Calculated properties

r²SCAN run on TiNbPdAl in P4mm finished: ε_1 at 633 nm = -2.6, imaginary part of the dielectric function at 633 nm = 24
r²SCAN run on SrPd₄Ag₂ in I4/mmm finished: ε_1 at 633 nm = -1.4, imaginary part of the dielectric function at 633 nm = 14
r²SCAN run on CaMgAgZn in F4̄3m finished: ε_1 at 633 nm = -16, imaginary part of the dielectric function at 633 nm = 5.3
r²SCAN run on Ba2RhPtGa in P4/nmm finished: ε_1 at 633 nm = 4.3, imaginary part of the dielectric function at 633 nm = 10
r²SCAN run on MgPd₃Zn₂ in P4/mmm finished: ε_1 at 633 nm = -7.6, imaginary part of the dielectric function at 633 nm = 11
r²SCAN run on BaPt₂SnSb in P4/nmm finished: ε_1 at 633 nm = -4.9, imaginary part of the dielectric function at 633 nm = 13
r²SCAN run on Ni₅Rh₂Cu in I4/mmm finished: ε_1 at 633 nm = -18, imaginary part of the dielectric function at 633 nm = 24
r²SCAN run on WMo3 in P4/mmm finished: ε_1 at 633 nm = 3.7, imaginary part of the dielectric function at 633 nm = 29
r²SCAN run on CaLa₂N₂ in Immm finished: ε_1 at 633 nm = 3.0, imaginary part of the dielectric function at 633 nm = 3.6
r²SCAN run on SrIr₂B₂ in Fddd finished: ε_1 at 633 nm = 8.5, imaginary part of the dielectric function at 633 nm = 13
r²SCAN run on B2 YCd in Pm3̄m finished: ε_1 at 633 nm = 1.4, imaginary part of the dielectric function at 633 nm = 16
r²SCAN run on Fe9Co7 in Pm-3m finished: ε_1 at 633 nm = -0.81, imaginary part of the dielectric function at 633 nm = 19
r²SCAN run on MgRh5 in Cmmm finished: ε_1 at 633 nm = -21, imaginary part of the dielectric function at 633 nm = 31
r²SCAN run on Fe4Ni in Fmmm finished: ε_1 at 633 nm = -2.7, imaginary part of the dielectric function at 633 nm = 19
r²SCAN run on Pd₄SbP in Cmc2₁ finished: ε_1 at 633 nm = -4.2, imaginary part of the dielectric function at 633 nm = 22
r²SCAN run on Mg₃AuZn₂ in Cmmm finished: ε_1 at 633 nm = -33, imaginary part of the dielectric function at 633 nm = 12
r²SCAN run on Sr₂NiCuAl₄ in Amm2 finished: ε_1 at 633 nm = -0.09, imaginary part of the dielectric function at 633 nm = 10
r²SCAN run on CaYGa6 in Pmm2 finished: ε_1 at 633 nm = -10, imaginary part of the dielectric function at 633 nm = 28
r²SCAN run on LaYNi2Si4 in Amm2 finished: ε_1 at 633 nm = 2.7, imaginary part of the dielectric function at 633 nm = 17
r²SCAN run on BaMgAgGe₂ in I4̄m2 finished: ε_1 at 633 nm = 2.7, imaginary part of the dielectric function at 633 nm = 14
r²SCAN run on LaZnIn₂ in Cmcm finished: ε_1 at 633 nm = -2.9, imaginary part of the dielectric function at 633 nm = 27
r²SCAN run on TaRuRh₂ in P4/mmm finished: ε_1 at 633 nm = 15, imaginary part of the dielectric function at 633 nm = 33
r²SCAN run on La₂Rh₄CuGa₃ in P4̄m2 finished: ε_1 at 633 nm = -1.5, imaginary part of the dielectric function at 633 nm = 25
r²SCAN run on Ba₂Pd₄AgGa₃ in P4̄m2 finished: ε_1 at 633 nm = -5.4, imaginary part of the dielectric function at 633 nm = 13
r²SCAN run on Y₃RhAu₂Zn₃ in P6̄2m finished: ε_1 at 633 nm = -7.2, imaginary part of the dielectric function at 633 nm = 12
r²SCAN run on Nb₄W₃Mo₄ in C2/m finished: ε_1 at 633 nm = -3.8, imaginary part of the dielectric function at 633 nm = 26
r²SCAN run on Cu2IrO6 in Pnnm finished: ε_1 at 633 nm = -4.9, imaginary part of the dielectric function at 633 nm = 20
r²SCAN run on Cu₁₁Sb₃ in Amm2 finished: ε_1 at 633 nm = -7.3, imaginary part of the dielectric function at 633 nm = 26
r²SCAN run on SrIn₃ in Cmcm finished: ε_1 at 633 nm = -12, imaginary part of the dielectric function at 633 nm = 23
r²SCAN run on Pd₄Au₃Ga in I4/mmm finished: ε_1 at 633 nm = -9.0, imaginary part of the dielectric function at 633 nm = 19
r²SCAN run on MgIr₄Ge₆ in I4̄2m finished: ε_1 at 633 nm = 11, imaginary part of the dielectric function at 633 nm = 11
r²SCAN run on L12 Ni₃Ga finished: ε_1 at 633 nm = -12, imaginary part of the dielectric function at 633 nm = 24